compound & system & theory & remark & integrated IR intensity of a single line as high as the loss peak, per cell [km/mol] \\
\hline
α-cristobalite SiO2(101) with 4.9 single silanols per nm² & loss peak (mostly the O-H stretch of weakly hydrogen-bonded OH bonded to Si) in the infrared difference spectrum (after less before, reacting groups only, field normal to the surface, 20 cm-1 line width) of the step Zn-O-H* + HfCl4 → Zn-O-HfCl3* + HCl (earlier: ZnMe2 binds at O-H and loses Me as CH4, then H2O replaces the grafted group's Me with OH, releasing CH4), 1.6 nm² cell & r²SCAN+rVV10 & not checked against measurements; the product may have lower forms & 16 \\